DFT results

Calculations on an ordered alloy with Sn on 1 of 8 Al sites in AlN [P63mc] (wurtzite structure, neutral Al7SnN8 cell of symmetry Cm, in tension along [0001], other stresses relaxed) with r2SCAN meta-GGA (remark: the cell distorts with no load, and only one orientation of that was followed) yield an Al-N bond length (most elongated bond of this type) under a tensile strain of 11.2% of 2.320 angstrom, an Al-N bond length (most elongated bond of this type) under a tensile strain of 11.9% of 2.376 angstrom and an Al-N bond length (most elongated bond of this type) under a tensile strain of 12.5% of 2.479 angstrom.